DFT results

| Crystal | Symmetry | Theory | Modulus of rigidity (G) [GPa] | Young's modulus of elasticity [GPa] |
|---|---|---|---|---|
| HfN2 | Pa-3 | r2SCAN | 116 | 302 |